DFT results

compound & space group & case & method & remark & ⁶⁹Ga isotropic hyperfine coupling [MHz] & ⁶⁹Ga anisotropic hyperfine parameter b (A∥ = a + 2b) [MHz] \\
\hline
wurtzite GaN & P63mc & Mn on Ga's site next to Zn on Ga's site, charge +1, spin 1, about Cs symmetry, nucleus: Ga with 4 N at 1.90 to 2.04 Å, 3.22 Å from the atom with the most spin, mean of 2 alike & r²SCAN on HSE06 geometries & the isotropic part lacks core polarization; in a test radical the isotropic part was over 25% off the all-electron value & 25.4 & 2.01 \\
zinc-blende GaAs & F-43m & C on As's site next to a vacancy of As, charge +1, spin 1/2, about Cs symmetry, nucleus: Ga with 4 As at 2.45 to 2.47 Å, 3.99 Å from the atom with the most spin & r²SCAN on HSE06 geometries & this charge is never the stable one; the isotropic part lacks core polarization; in a test radical the isotropic part was over 25% off the all-electron value & 44.0 & 4.28 \\